GGA-PBEsol gives lutetium monosilicide [Cmcm, #63] a ratio of the largest to the smallest principal resistivity of 5.43, a phonon-limited resistivity along the most conductive direction at 300 K of 9.22 μΩ·cm, an electrical resistivity of a square nanowire 8 nm wide at 300 K of 14.1 μΩ·cm, a τ_Drude(300 K) of 15.1 fs, a DFT-PBEsol intraband plasma frequency of 4.18 eV and a Ziman resistivity ρe-ph at T = 77 K of 2.54 μΩ·cm.

r²SCAN, of the electrons alone, at long wavelengths predicts that CsHfIO₆ [P4₁22, #91] has a refractive index anisotropy (Δn) of 0.019 and a refractive index n of 1.932.

PBEsol with the coupling to phonons predicts that CuBe [P213] has an electronic specific heat coefficient γ of 2.37 mJ/(mol K²).

r2SCAN meta-GGA predicts that B₆Cr₂Pu [Immm, #71] has a ΔEf of -0.6 eV atom⁻¹.

rev-vdW-DF2 gives I₆PbTh [R3, #146] a calculated energy band gap of 2.9 eV.

r2SCAN meta-GGA gives Nd2Ti2O7 [P-1] a static k value of 46. As measured, Nd2Ti2O7 ((110) layered perovskite, P21) has a static permittivity of 36.5 (at microwave frequency).

GGA-PBEsol predicts that NaZnSb [P4/nmm] has a thermal pressure coefficient at 300 K (PBEsol) of 2.49 MPa/K and an adiabatic dT/dP at T = 300 K (DFT-PBEsol) of 13.6 K/GPa.

r²SCAN+rVV10 predicts that Ac4BiSb3O4 [Pmm2] has a lowest plasma energy Ep over electric-field directions of 0.71 eV, a solar-weighted absorptance of a planar surface of 39 %, a Q_LSP (−ε′/ε″) at 633 nm of 3.00, a reflectance R at λ = 633 nm of 67 %, a daylight transmittance at a film thickness of 10 nm of 81 % and a ΔR between polarizations at 633 nm of 68 points.

r2SCAN meta-GGA predicts that AlN₄SbZn₂ [I-4, #82] has a calculated energy band gap of 1.5 eV.

r2SCAN meta-GGA gives HgAl2S4 [I-4] a magnetic moment per atom of 0.0 μB per atom.

HSE06 hybrid DFT gives ordered LiMg₀.₅Cd₀.₅Sb [P-4m2, #115] a ΔEf of -0.6 eV atom⁻¹.

r2SCAN meta-GGA gives AsCaNi [P6₃/mmc, #194] a lowest plasma energy Ep over electric-field directions of 1.65 eV, a solar-weighted absorptance of a planar surface of 49 %, a Q_LSP (−ε′/ε″) at 633 nm of 0.37, a reflectance R at λ = 633 nm of 52 %, a daylight transmittance at a film thickness of 10 nm of 56 % and a ΔR between polarizations at 633 nm of 39 points.